Q: What does SevenNet-0 (machine-learned potential) give for hexagonal ZrPtGe in #186?
A: The G_VRH is 22.64 GPa, the Hill Young's modulus EH is 64.06 GPa, the C11 is 181.0 GPa, the C12 is 152.9 GPa, the C13 is 100.1 GPa and the C33 is 122.8 GPa.

Q: What does PBEsol give for half-Heusler HfRhAs in #216?
A: The incompressibility is 167 GPa.

Q: What does PBEsol give for Zn substituting for Ge in Pd2Ge in I4/mmm (1 in 8)?
A: The density of electronic states g(E) within roughly 0.4 eV on either side of the Fermi level is 0.417 states/eV per atom.

Q: What does SCAN+rVV10 give for orthorhombic Hf3FeN in #63?
A: The density of electronic states g(E) within roughly 0.4 eV on either side of the Fermi level is 0.586 states/eV per atom.

Q: What does PBEsol give for La2Zn2In in P4/mbm (remark: without LO-TO splitting)?
A: The maximum zone-center phonon frequency (no LO-TO splitting) is 187 cm^-1.

Q: What does HSE06 give for Cu4Mg2TiSnS2Te6 in Cm?
A: The average nearest-neighbor distance around Sn (CN = 4) is 2.678 angstrom and the average nearest-neighbor distance around Ti (CN = 4) is 2.536 angstrom.

Task: estimate the WC result for a Zn atom occupying an Al lattice site (Zn_Al) in tetragonal LiCd2AlSe4 in #82 (1-in-5 replacement) (remark: doubtful: it includes the strain energy of another functional's geometry).
Answer: substitutional energy 2.0 eV

Q: What does r2SCAN give for CrMnFeGa in F-43m?
A: The density of electronic states g(E) within roughly 0.4 eV on either side of the Fermi level is 0.686 states/eV per atom.

Task: estimate the MACE-MPA-0 (machine-learned potential) result for a Ni atom occupying a Pd lattice site (Ni_Pd) (next to 2 Mg and 10 Pd) in rhombohedral MgPd5 in #155 (1-in-20 replacement).
Answer: substitutional energy 0.5 eV

Q: What does PBEsol give for monoclinic ZrNbO4F in #12 (remark: doubtful: two programs disagree under PBEsol)?
A: The formation enthalpy is -3.1 eV per atom.

Q: What does HSE06 give for cubic Nb4SbSe8(001) in #216 (5.3 Å thick film)?
A: The calculated energy gap is 0.0 eV.

Q: What does r2SCAN give for orthorhombic AgSbSe(010) in #62 (8.6 Å thick film)?
A: The calculated energy gap is 0.0 eV.

Q: What does SevenNet-l3i5 (machine-learned potential) give for trigonal InAuSb2(11-20) in #156 (6.4 Å thick film)?
A: The specific surface energy is 0.2 J m-2.

Task: estimate the r2SCAN result for an In atom occupying a Pd lattice site (In_Pd) (4-fold site) in orthorhombic Y2Pd3RhGe4 in #21 (1-in-9 replacement).
Answer: density of electronic states g(E) within roughly 0.4 eV on either side of the Fermi level 0.477 states/eV per atom

Q: What does PBEsol give for neutral antisite W on the Ge sublattice (W_Ge) in cubic WRuGe2 in #225 (supercell of 32 atoms)?
A: The density of electronic states g(E) within roughly 0.4 eV on either side of the Fermi level is 0.924 states/eV per atom.

Q: What does LDA give for tetragonal Ca2YZn3(110) in #123 (10.1 Å thick film) (remark: doubtful: it includes the strain energy of another functional's geometry)?
A: The specific surface energy is 0.9 J m-2.

Q: What does HSE06 give for trigonal TlMnAlF6 in #149?
A: The lattice parameter a is 5.366 angstrom and the c is 6.037 angstrom.

Q: What does r2SCAN give for a (110)-oriented slab of Ba3Ga2 (thickness ≈ 12 Å, Eu substituted for the outermost Ba)?
A: The work function φ is 2.5 eV.

Q: What does r2SCAN+D3(BJ) give for orthorhombic LaNbO4(110) in #36 (7.6 Å thick film)?
A: The specific surface energy is 1.1 J m-2.

Q: What does HSE06 give for tetragonal ScZn2Ga in #123?
A: The formation enthalpy is -0.4 eV per atom.

Task: estimate the HSE06 result for a Cu atom occupying a Ga lattice site (Cu_Ga) in hexagonal YGaO3 in #185 (1-in-6 replacement).
Answer: substitutional energy 4.4 eV

Task: estimate the r2SCAN result for orthorhombic ordered Ga0.5Al0.5P0.25Sb0.75 in #25.
Answer: orientationally averaged effective hole mass (harmonic average) 0.284 m_0, G_VRH 37.20 GPa, Hill Young's modulus EH 92.71 GPa, Poisson's ratio (Voigt–Reuss–Hill average) 0.246, empirical Vickers hardness estimate 5.618 GPa and longitudinal acoustic velocity (polycrystalline average) 4.914 km s⁻¹

Q: What does r2SCAN give for neutral antisite Ta on the Nb sublattice (Ta_Nb) in tetragonal ordered Ta0.5Nb0.5W3 in #123 (supercell of 32 atoms)?
A: The density of electronic states g(E) within roughly 0.4 eV on either side of the Fermi level is 0.386 states/eV per atom.

Q: What does r2SCAN give for tetragonal HgS(100) in #136 (14.3 Å thick film)?
A: The VBM depth below vacuum is 5.7 eV.
As measured, HgS (phase not stated) has an ionisation energy of 5.9 eV (photoelectric threshold).